InGaZnO4 in the amorphous state, O atom (bonded to 1 In, 1 Ga and 2 Zn; 3.64 Å from the defect) at an O vacancy holding one H (charge +1; as H on metal; the missing O was bonded to 1 In, 1 Ga and 2 Zn; nearest metals Ga at 2.0 Å, Zn at 2.2 Å, Zn at 2.4 Å, In at 3.0 Å and Ga at 3.1 Å)
functional: r2SCAN meta-GGA
remark: not checked against measurements; a learned potential made the glass; without the cell's charged background, about 0.2 eV higher per unit of positive charge; with the core hole its sign may differ
initial-state O 1s core-level binding energy shift relative to the O average in the defect-free film: 0.04 eV
O 1s BE shift (initial state only, same atom, defective minus pristine): 0.02 eV